First-principles data

At the scalar-relativistic r²SCAN level, an isolated neutral In–La atom pair (lowest electronic state found, the interaction energy over the bare nuclei's repulsion) (remark: not checked against measurements) shows a Coulomb screening factor for atoms 0.8 Å apart of 0.0148, a Coulomb screening factor for atoms 0.9 Å apart of 0.0105 and a Coulomb screening factor for atoms 1 Å apart of 0.00737.